Calculated properties

Formula  Symmetry  Functional  Result
AmCs8O6  R-3, no. 148  r²SCAN+rVV10  abs(m_spin) on Am (SOC) 4.51 Bohr magnetons
TaK2RbTe4  I-42m, no. 121  r²SCAN+rVV10  number of electrons in occupied 4p states per Rb atom 6.0; rubidium 4p band centre (filled states only, valence band top at zero) -11.08 eV; number of electrons in occupied 3p states per K atom 6.0; potassium 3p band centre (filled states only, valence band top at zero) -13.86 eV; number of electrons in occupied 5d states per Ta atom 3.7; tantalum 5d band centre (filled states only, valence band top at zero) -1.95 eV